ωB97M-V/C-PCM//B3LYP-D4 gives the aqueous reaction CH3C(O)OOH + [SiH(OH)(BH3)(SiH3)]⁻ → CH3COOH + [Si(OH)2(BH3)(SiH3)]⁻ (undissociated molecules at 1 mol/L in pure water, no explicit solvent) (remark: checked against only a few measurements) a Gibbs free energy of reaction at 25 °C of -430.4 kJ/mol.
DLPNO-CCSD(T)/CBS//B3LYP-D4 plus ωB97M-V/SMD solvation gives the aq. reaction producing Si(OH)4 + HfF3Cl from HCl + Si(OH)3(OHfF3) (undissociated molecules at 1 mol/L in pure water, no explicit solvent) (remark: checked against only a few measurements) a Gibbs free energy of reaction at 25 °C of -5.3 kJ/mol.
PBE0-D3(BJ)/SMD//B3LYP-D4 gives the aqueous reaction H2O + H8O13Si8 (SMILES O[Si]12O[SiH]3O[SiH]4O[SiH]5O[SiH](O3)O[SiH](O[SiH](O5)O[SiH](O4)O1)O2) → H10O14Si8 (SMILES O[SiH]1O[SiH]2O[SiH]3O[SiH](O1)O[SiH]1O[SiH](O3)O[SiH](O2)O[Si](O)(O)O1) (undissociated molecules at 1 mol/L in pure water, no explicit solvent) (remark: checked against only a few measurements) a Gibbs free energy of reaction at 25 °C of 20.4 kJ/mol.
ωB97M-V/SMD//B3LYP-D4 gives the aq. reaction producing SiH3(OH) + SiF(OH)2(CH2SiH3) from HF + Si(OH)2(OSiH3)(CH2SiH3) (undissociated molecules at 1 mol/L in pure water, no explicit solvent) (remark: checked against only a few measurements; the continuum hydrates HF too weakly) a Gibbs free energy of reaction at 25 °C of -32.7 kJ/mol and a Δ_rE (electronic) of -24.3 kJ/mol.
LC-ωPBE-D3(BJ)/SMD//B3LYP-D4 predicts that the aq. reaction producing GeHF(OH)(SiH3) + SiH4 from HF + GeH(OH)(SiH3)2 (undissociated molecules at 1 mol/L in pure water, no explicit solvent) (remark: checked against only a few measurements; the continuum hydrates HF too weakly) has a Gibbs free energy of reaction at 25 °C of -57.2 kJ/mol.
PBE0-D3(BJ)/SMD//B3LYP-D4 predicts that the aq. reaction producing SiH2F(OSiH3) + SiH3(OH) from HF + SiH2(OSiH3)2 (undissociated molecules at 1 mol/L in pure water, no explicit solvent) (remark: checked against only a few measurements; the continuum hydrates HF too weakly) has a Gibbs free energy of reaction at 25 °C of -24.4 kJ/mol.
ωB97M-V/SMD//B3LYP-D4 gives the aqueous reaction H3PO4 + Ti(OH)3(OTiF(OH)2) → TiF(OH)2(OP(O)(OH)2) + Ti(OH)4 (undissociated molecules at 1 mol/L in pure water, no explicit solvent) (remark: checked against only a few measurements) a Gibbs free energy of reaction at 25 °C of 2.7 kJ/mol and a Δ_rE (electronic) of 14.5 kJ/mol.
PBE0-D3(BJ)/SMD//B3LYP-D4 predicts that the aqueous reaction CH3COOH + Mo(O)2(OH)(OMo(O)2(OH)) → Mo(O)2(OH)(OC(O)(CH3)) + Mo(O)2(OH)2 (undissociated molecules at 1 mol/L in pure water, no explicit solvent) (remark: checked against only a few measurements) has a Gibbs free energy of reaction at 25 °C of 33.3 kJ/mol.
ωB97M-V/C-PCM//B3LYP-D4 gives the aq. reaction producing SiF(OSiH3)3 + GeH4 from HF + Si(GeH3)(OSiH3)3 (undissociated molecules at 1 mol/L in pure water, no explicit solvent) (remark: checked against only a few measurements) a Gibbs free energy of reaction at 25 °C of -144.8 kJ/mol.
r2SCAN-D4/SMD//B3LYP-D4 predicts that the aq. reaction producing H2 + GeF(OH)(GeH3)2 from H2O + GeHF(GeH3)2 (undissociated molecules at 1 mol/L in pure water, no explicit solvent) (remark: checked against only a few measurements) has a Gibbs free energy of reaction at 25 °C of -24.5 kJ/mol.
ωB97M-V/C-PCM//B3LYP-D4 gives HF + Ti(OH)3(OSi(OH)3) → Si(OH)4 + TiF(OH)3 (in water) (undissociated molecules at 1 mol/L in pure water, no explicit solvent) (remark: checked against only a few measurements) a Gibbs free energy of reaction at 25 °C of -42.2 kJ/mol.
ωB97M-V/C-PCM//B3LYP-D4 gives the aqueous reaction H2O + H8OSi4 (SMILES O[SiH]1[SiH2][SiH2][SiH2]1) → SiH(OH)2(SiH2SiH2SiH3) (undissociated molecules at 1 mol/L in pure water, no explicit solvent) (remark: checked against only a few measurements) a Gibbs free energy of reaction at 25 °C of -130.6 kJ/mol.
LC-ωPBE-D3(BJ)/SMD//B3LYP-D4 gives the reaction Si(OH)2(NH2)(NHSiH3) + H3PO4 → SiH3(NH2) + Si(OH)2(NH2)(OP(O)(OH)2) in water (undissociated molecules at 1 mol/L in pure water, no explicit solvent) (remark: checked against only a few measurements) a Gibbs free energy of reaction at 25 °C of -45.0 kJ/mol.
ωB97M-V/SMD//B3LYP-D4 predicts that the aq. reaction producing Si(NH2)(OSiH3)3 + H2 from NH3 + SiH(OSiH3)3 (undissociated molecules at 1 mol/L in pure water, no explicit solvent) (remark: checked against only a few measurements) has a Gibbs free energy of reaction at 25 °C of -41.1 kJ/mol and a Δ_rE (electronic) of -40.0 kJ/mol.
r2SCAN-D4/SMD//B3LYP-D4 predicts that the aqueous reaction CH3C(O)OOH + [SiH2(BH3)(SiH2OH)]⁻ → CH3COOH + [SiH2(BH3)(OSiH2OH)]⁻ (undissociated molecules at 1 mol/L in pure water, no explicit solvent) (remark: checked against only a few measurements) has a Gibbs free energy of reaction at 25 °C of -515.4 kJ/mol.
DLPNO-CCSD(T)/CBS//B3LYP-D4 plus ωB97M-V/SMD solvation gives the aq. reaction producing SiF2(NH2)(OSiH3) + SiH3(OH) from SiF2(OSiH3)2 + NH3 (undissociated molecules at 1 mol/L in pure water, no explicit solvent) (remark: checked against only a few measurements) a Gibbs free energy of reaction at 25 °C of 44.4 kJ/mol.